Computed values

Task: estimate the HSE06 with spin-orbit coupling result for CsSrBi (P4/nmm).
Answer: offset of the lowest direct bandgap above the fundamental bandgap (HSE06 hybrid functional with spin–orbit interaction) 0.00 eV and HSE06 band gap reduction due to spin-orbit coupling 0.39 eV

Q: What does HSE06 with spin-orbit coupling give for trigonal potassium strontium bismuth fluoride KSrBiF6 (P3, #143)?
A: The offset of the lowest direct bandgap above the fundamental bandgap (HSE06 hybrid functional with spin–orbit interaction) is 0.17 eV and the HSE06 band gap reduction due to spin-orbit coupling is 1.08 eV.